Computed values

## Si(100)-(2×1) surface with every surface dimer terminated by one H per atom, etch step (*Si)SiCl3 + Cl(g) → *Si• + SiCl4(g) (Cl• breaking the last Si-Si back bond; once the site has reacted with 2 HCl), surface area of 1.18 nm² per cell
rev-vdW-DF2//r²SCAN+rVV10 results
remark: r2SCAN+rVV10 missed its lab check on barriers; a barrierless path may exist; its electronic state is in doubt; semilocal DFT tends to lower or remove radicals' barriers; the saddle covers only a later part of the step; the saddle covers only part of the step
reverse barrier (from the adsorbed products): 1.32 eV

## gas-phase reaction CH3CH2OH + Si(O)(OSiH3)3 → CH2CH2OH + Si(OH)(OSiH3)3, second reactant: a molecular model of a non-bridging oxygen, which is an Si-O radical; surface modeled: silica
PBE0-D3(BJ)//ωB97X-D3(BJ) results
remark: not checked against measurements
reaction enthalpy at 298 K: -83.5 kJ/mol

## clean TiN(100) surface, (1-ethyl-1,4-cyclohexadiene)(ethylbenzene)ruthenium adsorbed on a full inhibitor layer of acetic acid (bound by AcOH → C2H3O2* + ½ H2; 5.6 per nm²), less one molecule per cell,, A = 1.78 nm² per cell
transition-state theory on r²SCAN+rVV10 results
remark: not checked against measurements; with estimated vibrations
Arrhenius activation energy of molecular desorption (250 °C): 1.04 eV
log10 of the prefactor of molecular desorption in s⁻¹ (250 °C): 19.1
log10 of the rate constant of molecular desorption in s⁻¹ (150 °C): 6.7
log10 of the rate constant of molecular desorption in s⁻¹ (250 °C): 9.1
log10 of the rate constant of molecular desorption in s⁻¹ (350 °C): 10.7

## surface step H2* + F* → HF* + H* over Al-terminated RuAl(100)
harmonic transition-state theory on optB88-vdW//rev-vdW-DF2 results
remark: the same calculation in rev-vdW-DF2 missed its lab check on barriers; a lower minimum than the products' lies just after the saddle
log10 of the backward rate constant in s⁻¹ (300 °C, per site at unit coverages): 13.1

## 1T-HfS2 [P-3m1], interstitial P
r²SCAN+rVV10 results
distance from the P atom to its nearest neighbour, S (charge -1): 2.09 Å

## gas-phase reaction HfCl3 → HfCl2 + Cl
a collision-limit estimate on ωB97M(2)//PBE0-D3(BJ) results
remark: not checked against measurements
log10 of an upper bound on the high-pressure rate constant in s⁻¹ (200 °C): -38.7
log10 of an upper bound on the high-pressure rate constant in s⁻¹ (300 °C): -29.1
log10 of an upper bound on the high-pressure rate constant in s⁻¹ (400 °C): -22.3

## gas-phase dissociative electron attachment e⁻ + Ta(NEt)Br3 → TaBr3 + NEt⁻
r²SCAN-D4//ωB97X-D3(BJ) results
remark: not checked against measurements; a ground state's spin is unsure
thermochemical threshold energy at 0 K: 5.88 eV

## monoclinic zirconium dioxide [#14], As_Zr center, -2 charge state, S = 1/2, symmetry close to C1
r²SCAN on HSE06 geometries results
remark: this charge is never the stable one
net spin on all the As atoms: 0.58 electrons
net spin on all the O atoms: 0.32 electrons
net spin on all the Zr atoms: 0.10 electrons